When Ho2O2Se(0001) (P-3m1) with a Cu(111) (Fm-3m) overlayer is calculated with r²SCAN+rVV10, the shortest distance across is 2.10 Å and the interface dipole is 1.35 eV.

When CdS(11-20) (P63mc) with a HoRh(110) (Pm-3m) overlayer is calculated with r²SCAN+rVV10, the shortest distance across is 2.45 Å and the interface dipole is -0.491 eV.

We ran r²SCAN+rVV10 on SrBi2O4(100) (C2/m) with a TmAu(110) (Pm-3m) overlayer and found that its shortest distance across is 2.10 Å and its interface dipole is 1.48 eV.

When Ta2O5(100) (C2/c) with a ZrSi2(001) (Cmcm) overlayer is calculated with r²SCAN+rVV10, the shortest distance across is 1.75 Å and the interface dipole is -0.231 eV.

When C2/c SnNb2O6(100) on P3221 SiO2(10-10) is calculated with r²SCAN+rVV10, the shortest distance across is 1.64 Å and the interface dipole is -2.70 eV.

We ran r²SCAN+rVV10 on Fm-3m Pd(111) on P-3m1 CaZn2As2(0001) and found that its shortest distance across is 2.42 Å and its interface dipole is 1.10 eV.

When CuScO2(10-10) (P63/mmc) with a TaN(10-10) (P-6m2) overlayer is calculated with r²SCAN+rVV10, the shortest distance across is 2.14 Å and the interface dipole is 0.758 eV.

When Pm-3m LaMg(110) on I-42d ZnGeAs2(110) is calculated with r²SCAN+rVV10, the shortest distance across is 2.76 Å and the interface dipole is -1.16 eV.

When Sr4P2O(001) (I4/mmm) with a Ti4O5(001) (I4/m) overlayer is calculated with r²SCAN+rVV10, the shortest distance across is 2.34 Å and the interface dipole is -0.160 eV.

We ran r²SCAN+rVV10 on LiC(011) (Immm) with a HfSiS(001) (P4/nmm) overlayer and found that its shortest distance across is 2.51 Å and its interface dipole is 0.544 eV.

We ran r²SCAN+rVV10 on PbS(100) (Fm-3m) with a CrSb(10-10) (P63/mmc) overlayer and found that its shortest distance across is 2.54 Å and its interface dipole is 1.03 eV.

When Im-3m Ta(110) on Fm-3m CaS(100) is calculated with r²SCAN+rVV10, the shortest distance across is 2.59 Å and the interface dipole is 2.74 eV.

We ran r²SCAN+rVV10 on I41/amd Mo2N(101) on P212121 BaSiO3(001) and found that its shortest distance across is 2.04 Å and its interface dipole is 2.29 eV.

When InN(0001)A (P63mc) with an Ir(111) (Fm-3m) overlayer is calculated with r²SCAN+rVV10, the shortest distance across is 1.95 Å and the interface dipole is 0.707 eV.

We ran r²SCAN+rVV10 on R-3m Sb2Te3(0001) on P43212 SiO2(100) and found that its shortest distance across is 2.01 Å and its interface dipole is -2.81 eV.

We ran r²SCAN+rVV10 on AlInN2(010) (Pmc21) [wurtzite (10-10)] with a LaCu2(10-11) (P6/mmm) overlayer and found that its shortest distance across is 2.26 Å and its interface dipole is -1.11 eV.